Simulation summary

## YCu4Si3 in P4/mmm, (103) surface
r2SCAN results
surface energy σ: 1.46 J/m^2

## BeTiF6 in Fm-3m, without spin polarization
PBE0 results
calculated direct band gap: 7.30 eV
density: 3.02 g/cm^3

## Ca2PF in Pmmn
r2SCAN results
G-modulus: 35 GPa
elastic modulus: 87 GPa

## (10-11)-oriented RbMo6Se7 surface in R-3
r2SCAN results
remark: on (10−11), O next to Mo, H to Se
activation barrier Ea for dissociative adsorption of H2O(g) calculated with the r2SCAN functional: 0.30 eV
r2SCAN E_act for H2O_ads dissociation: 1.10 eV
r2SCAN transition-state energy for H2O dissociation: 0.3 eV
final-state energy for H2O dissociation onto adjacent sites (r2SCAN): 0.26 eV

## (110)-oriented Ni7Pt surface in Fm-3m
r2SCAN results
surface energy σ: 2.37 J/m^2

## (001)-oriented Cu2Te3 surface in C2/m
optB86b-vdW results
surface energy σ: 0.39 J/m^2

## Mg8ZnN6 in P6_3/mcm, silver substituting for magnesium
r²SCAN, against HSE06's band edges results
donor ionization energy ΔED from the conduction band edge: 1.52 eV
acceptor charge transition level referenced to the VBM: 1.50 eV
depth ΔE of the deepest defect level from the closer of Ec and Ev: 0.68 eV

## NiAsO3 in P1
the filling of voids (a learned potential's choice of filling) results
inserted Li per f.u.: 0.5

## CsAlO2 in Fd-3m, (100) surface
r2SCAN results
surface energy σ: 1.19 J/m^2

## KCuSe4 in P2_12_12_1
HSE06 results
calculated E_gap: 1.69 eV

## Nd4AsTe3 in Cmmm
r²SCAN+rVV10 results
density: 7.01 g/cm^3
decomposition energy ΔEd (compound minus competing phases): 5 meV per atom
total density of states (TDOS) at EF: 0.43 per eV per atom

## (10-1)-oriented Na3Mg2SbS6 surface in C2/m
DD-RSH-CAM, as a correction to r²SCAN+rVV10 results
ionisation energy (DD-RSH-CAM): 6.49 eV
electron affinity χ calculated with DD-RSH-CAM: 3.81 eV